Relaxed structures from a DFT study of a Ga vacancy near the interface of pseudomorphic Al0.25Ga0.75N on GaN(0001)

They can include metastable forms and reference structures, such as a clean host or a free molecule. Learned potentials proposed many of the starting structures, and made any amorphous part.

A periodic cell (Al40Ga279N320, charge +3), relaxed in HSE06:
639
Lattice="12.7344 11.0283 0 -12.7344 11.0283 0 0 0 25.7721" pbc="T T T"
N -9.569 12.904 0.555
N -0.016 1.846 0.722
N -4.79 4.604 0.713
N -1.61 4.605 0.725
N 1.578 4.6 0.669
N 4.771 4.603 0.679
N -6.379 7.367 0.664
N -3.197 7.364 0.713
N -0.015 7.36 0.676
N 3.178 7.363 0.721
N 6.363 7.359 0.659
N -11.148 10.117 0.714
N -7.976 10.127 0.702
N -4.785 10.117 0.706
N -1.603 10.114 0.711
N 1.586 10.113 0.712
N 4.768 10.115 0.712
N 7.958 10.115 0.71
N 11.135 10.113 0.711
N -6.378 12.875 0.704
N -3.193 12.87 0.664
N -0.007 12.873 0.709
N 3.177 12.872 0.666
N 6.36 12.876 0.711
N 9.542 12.875 0.67
N -4.782 15.627 0.702
N -1.593 15.627 0.708
N 1.585 15.629 0.709
N 4.769 15.631 0.709
N -3.187 18.387 0.706
N -0.005 18.388 0.664
N 3.176 18.393 0.707
Ga 3.165 3.682 1.311
Ga -4.793 6.445 1.345
Ga 1.575 6.456 1.343
Ga -6.373 9.193 1.344
Ga -0.008 9.199 1.348
Ga 6.363 9.199 1.343
Ga -11.148 11.962 1.326
Ga -7.982 11.969 1.319
Ga -4.77 11.951 1.345
Ga -1.6 11.956 1.341
Ga 1.591 11.958 1.34
Ga 4.763 11.959 1.342
Ga 7.951 11.957 1.345
Ga -3.18 14.702 1.342
Ga 3.177 14.704 1.34
Ga -4.781 17.474 1.341
Ga -1.591 17.467 1.341
Ga 1.581 17.467 1.342
Ga 4.772 17.469 1.342
Ga -3.205 3.676 1.354
Ga -0.024 3.686 1.36
Ga -1.605 6.45 1.354
Ga 4.774 6.473 1.357
Ga -9.559 9.19 1.362
Ga -3.191 9.198 1.357
Ga 3.176 9.21 1.36
Ga 9.541 9.193 1.356
Ga 11.114 11.949 1.356
Ga -6.353 14.702 1.366
Ga -0.002 14.708 1.353
Ga 6.355 14.711 1.356
Ga -0.014 20.213 1.351
N -3.191 3.679 3.3
N -0.004 3.684 3.296
N 3.178 3.681 3.255
N -4.786 6.442 3.295
N -1.598 6.441 3.3
N 1.584 6.436 3.287
N 4.772 6.437 3.292
N -9.556 9.198 3.3
N -6.377 9.199 3.29
N -3.192 9.197 3.302
N -0.006 9.193 3.297
N 3.178 9.194 3.304
N 6.362 9.191 3.292
N 9.546 9.195 3.301
N -11.14 11.961 3.272
N -7.977 11.963 3.266
N -4.784 11.955 3.29
N -1.601 11.953 3.292
N 1.588 11.953 3.292
N 4.768 11.953 3.293
N 7.955 11.953 3.295
N 11.135 11.953 3.299
N -6.375 14.711 3.295
N -3.19 14.707 3.291
N -0.005 14.709 3.3
N 3.178 14.708 3.292
N 6.361 14.71 3.302
N -4.782 17.466 3.289
N -1.594 17.468 3.291
N 1.585 17.469 3.292
N 4.771 17.47 3.292
N -0.004 20.224 3.296
Ga -0.005 1.843 3.934
Ga -4.785 4.603 3.94
Ga -1.602 4.603 3.941
Ga 1.588 4.601 3.934
Ga 4.766 4.6 3.934
Ga -6.376 7.359 3.94
Ga -3.193 7.359 3.94
Ga -0.008 7.359 3.942
Ga 3.176 7.359 3.938
Ga 6.367 7.359 3.942
Ga -11.148 10.118 3.934
Ga -7.966 10.12 3.932
Ga -4.783 10.115 3.938
Ga -1.598 10.116 3.938
Ga 1.585 10.117 3.938
Ga 4.772 10.116 3.937
Ga 7.953 10.115 3.937
Ga 11.136 10.113 3.942
Ga -9.558 12.877 3.935
Ga -6.377 12.868 3.932
Ga -3.188 12.871 3.939
Ga -0.005 12.87 3.935
Ga 3.178 12.871 3.938
Ga 6.36 12.871 3.937
Ga 9.541 12.871 3.946
Ga -4.776 15.631 3.937
Ga -1.595 15.628 3.935
Ga 1.588 15.628 3.935
Ga 4.768 15.629 3.936
Ga -3.186 18.384 3.936
Ga -0.004 18.384 3.94
Ga 3.178 18.383 3.938
N -0.001 1.841 5.884
N -4.779 4.6 5.89
N -1.594 4.597 5.89
N 1.591 4.596 5.883
N 4.768 4.596 5.881
N -6.372 7.359 5.89
N -3.188 7.356 5.89
N -0.002 7.354 5.89
N 3.18 7.353 5.887
N 6.363 7.354 5.889
N -11.146 10.118 5.884
N -7.964 10.119 5.883
N -4.781 10.114 5.888
N -1.596 10.112 5.889
N 1.588 10.112 5.889
N 4.772 10.111 5.888
N 7.955 10.112 5.888
N 11.14 10.113 5.891
N -9.555 12.873 5.881
N -6.375 12.869 5.881
N -3.189 12.869 5.888
N -0.004 12.869 5.887
N 3.18 12.869 5.889
N 6.364 12.869 5.889
N 9.548 12.869 5.894
N -4.781 15.625 5.886
N -1.596 15.627 5.886
N 1.589 15.628 5.886
N 4.771 15.628 5.888
N -3.188 18.383 5.886
N -0.003 18.386 5.889
N 3.18 18.387 5.888
Ga -3.188 3.68 6.53
Ga -0.003 3.679 6.53
Ga 3.18 3.68 6.532
Ga -4.78 6.437 6.529
Ga -1.596 6.436 6.529
Ga 1.589 6.435 6.529
Ga 4.771 6.435 6.527
Ga -9.555 9.196 6.527
Ga -6.373 9.196 6.527
Ga -3.187 9.194 6.529
Ga -0.003 9.194 6.528
Ga 3.18 9.194 6.527
Ga 6.363 9.194 6.527
Ga 9.547 9.193 6.528
Ga -1.594 11.95 6.527
Ga 7.954 11.95 6.529
Ga -11.146 11.952 6.53
Ga -7.964 11.952 6.529
Ga -4.78 11.951 6.527
Ga 1.588 11.95 6.527
Ga 4.772 11.95 6.527
Ga 11.14 11.951 6.529
Ga -6.372 14.707 6.527
Ga -3.186 14.707 6.526
Ga -0.003 14.707 6.525
Ga 3.18 14.707 6.526
Ga 6.363 14.708 6.528
Ga -4.778 17.464 6.527
Ga -1.595 17.464 6.526
Ga 1.589 17.464 6.527
Ga 4.771 17.465 6.527
Ga -0.002 20.223 6.528
N -3.184 3.678 8.482
N 0.001 3.677 8.487
N 3.182 3.676 8.485
N -4.777 6.435 8.482
N -1.593 6.434 8.482
N 1.591 6.431 8.482
N 4.773 6.431 8.48
N -9.552 9.195 8.485
N -6.371 9.194 8.481
N -3.185 9.191 8.484
N -0.001 9.19 8.481
N 3.182 9.19 8.482
N 6.365 9.191 8.48
N 9.55 9.191 8.482
N -4.78 11.949 8.48
N -1.593 11.947 8.479
N 1.59 11.947 8.48
N 4.774 11.947 8.48
N 7.958 11.948 8.481
N -11.142 11.951 8.484
N -7.963 11.95 8.483
N 11.144 11.95 8.483
N -6.371 14.705 8.483
N -3.185 14.705 8.478
N -0.001 14.705 8.48
N 3.182 14.705 8.479
N 6.366 14.705 8.483
N -4.777 17.462 8.479
N -1.593 17.463 8.479
N 1.591 17.463 8.479
N 4.774 17.463 8.48
N 0.001 20.222 8.482
Ga 0 1.838 9.124
Ga -4.776 4.597 9.118
Ga -1.594 4.597 9.119
Ga 1.592 4.596 9.124
Ga 4.772 4.596 9.122
Ga -6.369 7.353 9.114
Ga -3.184 7.351 9.119
Ga -0.001 7.353 9.117
Ga 3.182 7.352 9.118
Ga 6.366 7.353 9.113
Ga -11.145 10.113 9.122
Ga -7.959 10.113 9.121
Ga -4.777 10.111 9.116
Ga -1.591 10.11 9.118
Ga 1.589 10.11 9.118
Ga 4.774 10.11 9.117
Ga 7.956 10.111 9.117
Ga 11.142 10.111 9.117
Ga -9.552 12.868 9.123
Ga -6.37 12.865 9.12
Ga -3.184 12.867 9.112
Ga -0.001 12.865 9.116
Ga 3.182 12.866 9.114
Ga 6.365 12.866 9.117
Ga 9.549 12.868 9.116
Ga -4.774 15.625 9.114
Ga -1.593 15.625 9.114
Ga 1.592 15.624 9.115
Ga 4.772 15.624 9.116
Ga -3.184 18.38 9.115
Ga -0.001 18.381 9.113
Ga 3.182 18.38 9.115
N 0.004 1.833 11.086
N -4.772 4.595 11.075
N -1.593 4.596 11.078
N 1.598 4.593 11.086
N 4.771 4.594 11.083
N -3.181 7.347 11.077
N 0.001 7.349 11.072
N 3.183 7.348 11.075
N -6.366 7.35 11.069
N 6.367 7.351 11.067
N -11.144 10.114 11.084
N -7.956 10.113 11.083
N -4.775 10.108 11.073
N -1.587 10.107 11.075
N 1.59 10.107 11.075
N 4.777 10.108 11.074
N 7.957 10.11 11.073
N 11.145 10.11 11.075
N -9.55 12.865 11.084
N -6.369 12.86 11.082
N -3.181 12.864 11.066
N 0.001 12.861 11.072
N 3.184 12.864 11.067
N 6.367 12.862 11.073
N 9.552 12.866 11.071
N -4.771 15.623 11.071
N -1.593 15.623 11.071
N 1.595 15.623 11.072
N 4.774 15.623 11.073
N -3.183 18.377 11.072
N 0.001 18.379 11.067
N 3.184 18.377 11.073
Ga -3.183 3.673 11.711
Ga -0.001 3.677 11.701
Ga 3.185 3.671 11.724
Ga -4.775 6.432 11.708
Ga -1.587 6.433 11.714
Ga 1.591 6.436 11.711
Ga 4.778 6.438 11.708
Ga -9.55 9.185 11.694
Ga -6.362 9.184 11.705
Ga -3.179 9.187 11.698
Ga 0.002 9.185 11.713
Ga 3.184 9.189 11.7
Ga 6.367 9.188 11.708
Ga 9.549 9.188 11.695
Ga -11.138 11.949 11.725
Ga -7.962 11.949 11.721
Ga -4.768 11.945 11.704
Ga -1.59 11.946 11.707
Ga 1.595 11.946 11.708
Ga 4.773 11.946 11.708
Ga 7.96 11.947 11.708
Ga 11.138 11.946 11.709
Ga -6.362 14.705 11.693
Ga -3.18 14.7 11.705
Ga 0.002 14.702 11.695
Ga 3.184 14.699 11.707
Ga 6.367 14.702 11.696
Ga -4.776 17.462 11.706
Ga -1.59 17.46 11.706
Ga 1.59 17.459 11.706
Ga 4.779 17.459 11.706
Ga -0.003 20.213 11.706
N -9.549 9.183 13.649
N -3.177 9.185 13.65
N 9.552 9.187 13.647
N -6.359 14.704 13.645
N 0.004 14.699 13.645
N 6.37 14.7 13.647
N -3.179 3.639 13.677
N 3.187 3.633 13.705
N 0.001 3.675 13.655
N -4.8 6.446 13.672
N -1.555 6.446 13.682
N 1.565 6.448 13.677
N 4.807 6.453 13.672
N -6.36 9.149 13.671
N 0.005 9.148 13.678
N 3.185 9.184 13.652
N 6.369 9.154 13.67
N -11.106 11.966 13.709
N -7.99 11.964 13.703
N -4.736 11.958 13.669
N -1.615 11.958 13.67
N 1.625 11.958 13.671
N 4.747 11.96 13.671
N 7.99 11.962 13.671
N 11.112 11.961 13.675
N -3.178 14.665 13.668
N 3.186 14.665 13.669
N -4.803 17.477 13.668
N -1.561 17.474 13.669
N 1.564 17.474 13.67
N 4.809 17.474 13.671
N -0.001 20.178 13.671
Ga -0.012 1.843 14.278
Ga -4.776 4.589 14.282
Ga -1.591 4.593 14.292
Ga 1.585 4.6 14.28
Ga 4.794 4.603 14.271
Al -6.362 7.343 14.266
Ga -3.179 7.349 14.284
Al 0.006 7.348 14.281
Ga 3.185 7.352 14.292
Al 6.372 7.353 14.268
Ga -11.142 10.09 14.271
Ga -7.953 10.089 14.268
Ga -4.765 10.102 14.279
Ga -1.586 10.103 14.285
Ga 1.597 10.104 14.287
Ga 4.775 10.105 14.284
Ga 7.96 10.106 14.281
Ga 11.138 10.102 14.279
Al -9.546 12.865 14.308
Ga -6.347 12.87 14.267
Al -3.172 12.862 14.265
Ga 0.006 12.863 14.281
Al 3.186 12.861 14.268
Ga 6.366 12.864 14.281
Al 9.547 12.864 14.268
Ga -4.765 15.623 14.278
Ga -1.585 15.617 14.279
Ga 1.593 15.615 14.28
Ga 4.779 15.615 14.28
Ga -3.181 18.378 14.28
Al 0 18.371 14.265
Ga 3.186 18.369 14.278
N -4.802 4.571 16.244
N 4.83 4.588 16.232
N -6.361 7.34 16.167
N 0.012 7.34 16.188
N -3.176 7.379 16.247
N 6.376 7.352 16.165
N -11.115 10.069 16.241
N -7.978 10.066 16.237
N -4.736 10.083 16.243
N -1.612 10.082 16.247
N 1.626 10.083 16.249
N 4.746 10.084 16.245
N 7.992 10.089 16.241
N 11.113 10.087 16.244
N -6.338 12.9 16.233
N -3.167 12.861 16.164
N 0.009 12.895 16.241
N 3.186 12.86 16.166
N 6.366 12.896 16.241
N 9.546 12.864 16.169
N -4.792 15.604 16.237
N -1.554 15.599 16.239
N 1.567 15.599 16.24
N 4.808 15.6 16.241
N -3.179 18.411 16.241
N 0.002 18.37 16.165
N 3.187 18.406 16.241
N -0.016 1.877 16.253
N -1.553 4.571 16.261
N 1.557 4.58 16.25
N 3.182 7.375 16.258
N -9.543 12.862 16.288
Ga -3.185 3.663 16.84
Ga 3.203 3.751 16.796
Ga -4.774 6.427 16.839
Ga -1.58 6.434 16.849
Al -9.546 9.171 16.828
Ga -6.345 9.159 16.833
Al -3.171 9.181 16.837
Al 3.187 9.184 16.845
Ga 6.37 9.181 16.841
Al 9.546 9.183 16.834
Ga -11.198 11.908 16.783
Ga -7.885 11.906 16.776
Ga -4.737 11.942 16.833
Ga -1.583 11.943 16.838
Ga 1.605 11.944 16.842
Ga 4.768 11.945 16.84
Ga 7.958 11.946 16.838
Ga 11.113 11.942 16.836
Al -6.347 14.709 16.832
Ga -3.172 14.692 16.837
Al 0.007 14.697 16.834
Ga 3.187 14.688 16.838
Al 6.368 14.697 16.835
Ga -4.777 17.463 16.841
Ga -1.585 17.455 16.836
Ga 1.587 17.453 16.836
Ga 4.786 17.453 16.836
Ga -0.013 20.188 16.834
Al 0.005 3.68 16.856
Ga 1.589 6.433 16.872
Ga 4.798 6.45 16.851
Ga 0.009 9.175 16.851
N -9.547 9.188 18.732
N -3.174 9.18 18.735
N 3.185 9.174 18.742
N 9.55 9.185 18.732
N -6.348 14.694 18.718
N 0.009 14.696 18.73
N 6.369 14.701 18.731
N -3.177 3.636 18.805
N 0.03 3.673 18.779
N 3.217 3.652 18.793
N -4.801 6.447 18.802
N -1.55 6.444 18.815
N 4.817 6.452 18.798
N -6.358 9.145 18.801
N 0.014 9.125 18.816
N 6.371 9.152 18.8
N -7.956 11.945 18.792
N -11.125 11.953 18.805
N -4.726 11.955 18.798
N -1.609 11.951 18.8
N 1.63 11.954 18.803
N 4.743 11.959 18.801
N 7.988 11.964 18.799
N 11.104 11.96 18.804
Al -9.534 12.863 18.803
N -3.17 14.658 18.797
N 3.187 14.661 18.799
N -4.803 17.473 18.802
N -1.556 17.474 18.798
N 1.564 17.476 18.799
N 4.81 17.477 18.799
N 0 20.176 18.802
N 1.577 6.392 18.868
Ga -0.024 1.838 19.384
Ga 1.642 4.531 19.446
Ga -4.785 4.587 19.398
Ga -1.59 4.593 19.402
Al -6.362 7.338 19.393
Al 0.014 7.327 19.423
Ga 3.204 7.348 19.416
Ga -3.179 7.353 19.404
Al 6.375 7.353 19.407
Ga -11.137 10.082 19.375
Ga -7.955 10.082 19.372
Ga -4.753 10.097 19.393
Ga -1.583 10.092 19.401
Ga 1.606 10.097 19.408
Ga 4.772 10.101 19.402
Ga 7.963 10.104 19.4
Ga 11.126 10.093 19.393
Ga -6.331 12.885 19.37
Al -3.159 12.861 19.39
Ga 0.012 12.867 19.4
Al 3.186 12.86 19.401
Ga 6.361 12.87 19.399
Al 9.536 12.865 19.395
Ga -4.765 15.615 19.404
Ga -1.574 15.612 19.396
Ga 1.591 15.61 19.399
Ga 4.782 15.611 19.398
Ga -3.181 18.38 19.399
Al 0.001 18.365 19.392
Ga 3.186 18.371 19.397
Ga 4.83 4.6 19.471
N 4.931 4.632 21.339
N -6.369 7.343 21.288
N 0.026 7.303 21.319
N 6.388 7.384 21.297
N -11.111 10.093 21.348
N -7.995 10.095 21.347
N -6.328 12.912 21.342
N -3.151 12.861 21.285
N 3.182 12.865 21.293
N 9.525 12.876 21.29
N 0.004 18.367 21.286
N -0.054 1.866 21.359
N -4.817 4.579 21.36
N -1.568 4.578 21.366
N -3.181 7.384 21.367
N 3.194 7.377 21.382
N -4.738 10.089 21.362
N -1.612 10.074 21.364
N 1.629 10.079 21.37
N 4.743 10.092 21.364
N 7.996 10.103 21.361
N 11.105 10.082 21.361
N 0.012 12.899 21.362
N 6.356 12.909 21.361
N -4.757 15.594 21.366
N -1.537 15.6 21.357
N 1.567 15.605 21.36
N 4.803 15.608 21.36
N -3.175 18.415 21.361
N 3.183 18.43 21.36
N 1.649 4.425 21.578
Ga 4.811 6.402 21.928
Al -6.364 14.749 21.936
Al -0.116 3.631 22.026
Ga -3.217 3.671 21.972
Ga -4.781 6.43 21.969
Ga -1.589 6.441 21.984
Ga 1.626 6.473 22.033
Ga -6.327 9.137 21.965
Al -9.553 9.181 21.977
Al -3.171 9.184 21.969
Ga 0.012 9.173 21.971
Al 3.193 9.191 21.973
Ga 6.37 9.195 21.961
Al 9.533 9.179 21.966
Ga -7.637 11.797 22.049
Ga -4.692 11.948 21.962
Ga -1.571 11.941 21.965
Ga 1.606 11.946 21.968
Ga 11.038 11.923 21.975
Ga 4.761 11.953 21.966
Ga 7.937 11.954 21.968
Ga -3.151 14.695 21.958
Al 0.014 14.699 21.965
Ga 3.184 14.691 21.966
Al 6.354 14.705 21.967
Ga -4.782 17.463 21.95
Ga -1.589 17.45 21.963
Ga 1.589 17.454 21.966
Ga 4.777 17.458 21.966
Ga -0.044 20.155 21.969
Ga -11.468 11.783 22.07
N 2.479 3.484 22.198
N 2.675 3.529 23.443
N -3.221 3.641 23.925
N -0.1 3.672 23.891
N -4.822 6.463 23.924
N -1.573 6.463 23.937
N 4.814 6.501 23.916
N -9.562 9.197 23.86
N -6.381 9.165 23.916
N -3.193 9.199 23.861
N -0.01 9.165 23.926
N 3.181 9.198 23.868
N 6.367 9.181 23.922
N 9.542 9.192 23.86
N -11.173 11.93 23.917
N -8.01 11.993 23.882
N -4.751 11.976 23.917
N -1.629 11.969 23.921
N 1.623 11.97 23.925
N 4.733 11.975 23.924
N 7.979 11.976 23.923
N 11.079 11.963 23.924
N -6.348 14.704 23.852
N -3.166 14.659 23.919
N 0.004 14.704 23.86
N 3.179 14.669 23.923
N 6.351 14.71 23.86
N -4.814 17.485 23.92
N -1.562 17.478 23.92
N 1.553 17.485 23.921
N 4.803 17.489 23.921
N -0.016 20.171 23.918
N 1.538 6.506 23.958
Al -9.607 12.806 24.443
Ga -4.813 4.601 24.538
Ga 1.416 4.689 24.531
Al -6.378 7.353 24.543
Ga -3.204 7.371 24.539
Al 6.395 7.41 24.534
Ga -7.979 10.077 24.549
Ga -4.772 10.111 24.535
Ga -1.603 10.118 24.534
Ga 1.592 10.118 24.534
Ga 4.767 10.125 24.534
Ga 7.961 10.124 24.534
Ga 11.117 10.098 24.541
Al -3.174 12.868 24.542
Ga 0.001 12.874 24.531
Al 3.177 12.872 24.541
Ga 6.352 12.879 24.533
Ga -4.713 15.636 24.527
Ga -1.571 15.62 24.532
Ga 1.587 15.619 24.532
Ga 4.768 15.623 24.532
Ga -3.181 18.389 24.529
Al -0.009 18.366 24.543
Ga 3.177 18.372 24.534
Ga -0.076 1.851 24.577
Ga -1.671 4.617 24.56
Ga 5.079 4.787 24.599
Al -0.036 7.393 24.561
Ga 3.185 7.392 24.557
Ga -11.16 10.049 24.562
Ga -6.343 12.895 24.553
Al 9.518 12.874 24.55
